{"formula": "aqueous cleavage of the Si-H bond of SiH(SiH3)2-H (a cluster model of silicon) by two HF", "case": "reactants plus 3 explicit H2O, preformed etchant complex conc. 1 M, associative mechanism", "xc": "PBE0-D3(BJ)/SMD//B3LYP-D4", "remark": "this method missed its lab check", "Gibbs energy of the reactant complex relative to the separated reactants (25 °C) [kJ/mol]": 31.0, "Gibbs energy of the first transition state relative to the separated reactants (Si-F forms and 4 H transfers, 25 °C) [kJ/mol]": 90.9, "Gibbs energy of the intermediate relative to the separated reactants (adduct, 25 °C) [kJ/mol]": 90.7, "Gibbs energy of the product complex relative to the separated reactants (25 °C) [kJ/mol]": -9.1}
{"formula": "aqueous oxidation of the Si-H bond of Si-H at a corner of a ten-atom cage cut from silicon and capped with H, as on a (111) face (a cluster model of silicon) by H2O2", "case": "explicit solvation by 3 extra waters, 1 molar etchant, oxidation in more than one elementary step", "xc": "LC-ωPBE-D3(BJ)/SMD//B3LYP-D4", "remark": "this method missed its lab check", "Gibbs energy of the reactant complex relative to the separated reactants (25 °C) [kJ/mol]": 26.4, "Gibbs energy of the intermediate relative to the separated reactants (adduct, 25 °C) [kJ/mol]": 112.9, "Gibbs energy of the second transition state relative to the separated reactants (H-O forms, Si-H breaks and O-O breaks, 25 °C) [kJ/mol]": 167.7, "Gibbs energy of the product complex relative to the separated reactants (25 °C) [kJ/mol]": -380.8}
{"formula": "reaction in which H₂O₂ oxidizes the Si-Si bond of the silicon model cluster SiH(SiH₃)F-SiH₃ in water", "case": "explicit solvation by 3 extra waters, 1 molar etchant, oxidation in more than one elementary step", "xc": "r2SCAN-D4/SMD//B3LYP-D4", "remark": "this method missed its lab check", "Gibbs energy of the reactant complex relative to the separated reactants (25 °C) [kJ/mol]": 21.8, "Gibbs energy of the intermediate relative to the separated reactants (adduct, 25 °C) [kJ/mol]": 34.7, "Gibbs energy of the second transition state relative to the separated reactants (Si-O forms, Si-Si breaks, O-O breaks and H transfer, 25 °C) [kJ/mol]": 37.3, "Gibbs energy of the product complex relative to the separated reactants (25 °C) [kJ/mol]": -492.0}
{"formula": "the aqueous cleavage of the B-O bond of B(OH)2-OPO(OH)2 (a cluster model of borophosphosilicate glass) by acid hydrolysis with H3O⁺", "case": "3 further explicit waters, etchant at 1 mol/L, associative path", "xc": "PBE0-D3(BJ)/SMD//B3LYP-D4", "remark": "this method missed its lab check; probably too high, as the hydronium must stay beside the bond", "Gibbs energy of the reactant complex relative to the separated reactants (25 °C) [kJ/mol]": 3.0, "Gibbs energy of the first transition state relative to the separated reactants (B-O forms, 25 °C) [kJ/mol]": 38.4, "Gibbs energy of the first intermediate relative to the separated reactants (adduct, 25 °C) [kJ/mol]": 25.2, "Gibbs energy of the second intermediate relative to the separated reactants (adduct, 25 °C) [kJ/mol]": 31.1, "Gibbs energy of the third transition state relative to the separated reactants (B-O breaks, 25 °C) [kJ/mol]": 39.7, "Gibbs energy of the product complex relative to the separated reactants (25 °C) [kJ/mol]": -5.1}
{"formula": "the aqueous cleavage of the Ga-P bond of Ga(OH)2(H2O)-PH2 (a cluster model of GaP) by OH⁻", "case": "1 further explicit water, etchant at 1 mol/L, hydrolysis", "xc": "ωB97M-V/C-PCM//B3LYP-D4", "remark": "this method missed its lab check; includes the metal's uptake of water; the metal may hold too few waters; with so few waters the separated reactants lie too high, so the etchant seems too reactive", "Gibbs energy of the reactant complex relative to the separated reactants (25 °C) [kJ/mol]": -102.5, "Gibbs energy of the first transition state relative to the separated reactants (Ga-O forms and Ga-P breaks, 25 °C) [kJ/mol]": -2.6, "Gibbs energy of the intermediate relative to the separated reactants (with the bond broken and no new group other than water on the metal, 25 °C) [kJ/mol]": -25.6, "Gibbs energy of the product complex relative to the separated reactants (25 °C) [kJ/mol]": -108.0}
{"formula": "the aqueous cleavage of the Si-O bond of Si(OSi(OH)3)(OH)2-OSi(OH)3 (a cluster model of SiO2) by H3PO4", "case": "3 further explicit waters, etchant at 1 mol/L, associative path", "xc": "PBE0-D3(BJ)/SMD//B3LYP-D4", "remark": "this method missed its lab check", "Gibbs energy of the reactant complex relative to the separated reactants (25 °C) [kJ/mol]": -1.4, "Gibbs energy of the first transition state relative to the separated reactants (Si-O forms, 25 °C) [kJ/mol]": 58.8, "Gibbs energy of the intermediate relative to the separated reactants (adduct, 25 °C) [kJ/mol]": 50.3, "Gibbs energy of the second transition state relative to the separated reactants (Si-O breaks and H transfer, 25 °C) [kJ/mol]": 59.3, "Gibbs energy of the product complex relative to the separated reactants (25 °C) [kJ/mol]": 10.0}
{"formula": "the aqueous cleavage of the Si-Ge bond of SiH2(GeH3)-GeH3 (a cluster model of SiGe) by HF2⁻", "case": "3 further explicit waters, etchant at 1 mol/L, associative path", "xc": "ωB97M-V/SMD//B3LYP-D4", "remark": "this method missed its lab check", "Gibbs energy of the reactant complex relative to the separated reactants (25 °C) [kJ/mol]": 29.3, "Gibbs energy of the first transition state relative to the separated reactants (Si-F forms, 25 °C) [kJ/mol]": 57.7, "Gibbs energy of the first intermediate relative to the separated reactants (adduct, 25 °C) [kJ/mol]": 55.2, "Gibbs energy of the second intermediate relative to the separated reactants (with the bond broken and a new group on the center, 25 °C) [kJ/mol]": 72.3, "Gibbs energy of the third transition state relative to the separated reactants (Si-F forms and H transfer, 25 °C) [kJ/mol]": 74.4, "Gibbs energy of the third intermediate relative to the separated reactants (with the bond broken and a new group on the center, 25 °C) [kJ/mol]": 72.2}
{"formula": "aqueous cleavage of the Si-Cl bond of Si(OSiH3)(OH)2-Cl (a cluster model of SiO2 with leftover Cl) by water (helped by HF)", "case": "3 additional explicit H₂O, etchant at 1 mol L⁻¹, associative reaction path", "xc": "LC-ωPBE-D3(BJ)/SMD//B3LYP-D4", "remark": "this method missed its lab check", "Gibbs energy of the reactant complex relative to the separated reactants (25 °C) [kJ/mol]": 23.3, "Gibbs energy of the first transition state relative to the separated reactants (Si-O forms and H transfer, 25 °C) [kJ/mol]": 50.8, "Gibbs energy of the intermediate relative to the separated reactants (adduct, 25 °C) [kJ/mol]": 36.3, "Gibbs energy of the second transition state relative to the separated reactants (Si-Cl breaks and H transfer, 25 °C) [kJ/mol]": 38.9, "Gibbs energy of the product complex relative to the separated reactants (25 °C) [kJ/mol]": -8.2}